At the DFT (LDA) level, LiUFe<sub>4</sub>P<sub>4</sub> [#65] (remark: doubtful: it includes the strain energy of another functional's geometry) shows a UFe<sub>2</sub>P<sub>2</sub>–LiFe<sub>2</sub>P<sub>2</sub> mixing energy (I4/mmm endmembers as reference) of -9.997 meV atom⁻¹.